At the optB88-vdW level, a neutral Sn vacancy in Ti6PdSn (Pm-3) (32-atom cell) shows a N(E) within ~0.4 eV of E_F of 1.375 states/eV per atom.
According to r2SCAN+rVV10, a neutral Mn-on-Cr antisite in MnCr2TeO8 (Cmmm) (24-atom cell) (remark: not the ground state) has a N(E) within ~0.4 eV of E_F of 0.194 states/eV per atom, a M_tot per cell of 19 Bohr magnetons and a maximum site-projected spin moment of 3.084 Bohr magnetons.
According to r2SCAN meta-GGA, orthorhombic Co3Pt13 intermetallic (Amm2) has a N(E) within ~0.4 eV of E_F of 1.074 states/eV per atom, a spin polarisation in the vicinity of the Fermi level of -31.74 % and a maximum site-projected spin moment of 2.335 Bohr magnetons.
At the HSE06 hybrid DFT level, Y3Ru2Ni (P4/mmm) shows a N(E) within ~0.4 eV of E_F of 0.362 states/eV per atom.
According to DFT (PBEsol), a neutral Ti-site vacancy (VTi) (next to 8 Al and 4 Ti) in monoclinic Ti3AgAl4 intermetallic (P2/m) (cell size N_atoms = 32) has a N(E) within ~0.4 eV of E_F of 0.727 states/eV per atom.
At the r2SCAN+rVV10 level, a neutral V vacancy in ZrTi2VN4 (F222) (32-atom cell) shows a N(E) within ~0.4 eV of E_F of 0.358 states/eV per atom, a spin polarisation in the vicinity of the Fermi level of -3.63 %, a M_tot per cell of 1.411 Bohr magnetons and a maximum site-projected spin moment of 1.690 Bohr magnetons.
At the r2SCAN meta-GGA level, In substituting for Al in gamma′-Ni3Al (Pm-3m) (25% In) shows a N(E) within ~0.4 eV of E_F of 0.654 states/eV per atom, a spin polarisation in the vicinity of the Fermi level of -51.19 %, a M_tot per cell of 3.568 Bohr magnetons and a maximum site-projected spin moment of 0.332 Bohr magnetons.
According to HSE06 hybrid DFT, Pd on the Si site (PdSi) in tetragonal YSi2 (1 of 20 replaced) has a N(E) within ~0.4 eV of E_F of 0.354 states/eV per atom.